DFT results

Formula  Case  Functional  Remark  Vertical level above valence band of amorphous InGaZn4O7 (charge +3 to +2) [eV]  Relaxation energy after the vertical transition (charge +3 to +2) [eV]  Mass-weighted displacement ΔQ between the charge states (+3/+2) [amu^½ Å]
N-on-O substitutional defect near the amorphous HfO2/amorphous InGaZn4O7 heterointerface  4.0 Å from interface 2 in a-InGaZn4O7, coordinated by 1 Ga and 2 Zn  HSE06  one site in one model; a metastable level; the glass itself may hold the carrier; not converged with the cell's size; this method missed its lab check; includes rebonding  2.74  1.77  11.6